First-principles data

When In3AgLa4 (No. 123) is calculated with r2SCAN, the interband ε2 (3 eV) is 9.5 and the interband ε2 (5 eV) is 6.5.

We ran r2SCAN on Ir3W2V (No. 47) and found that its interband ε2 (3 eV) is 26 and its interband ε2 (5 eV) is 14.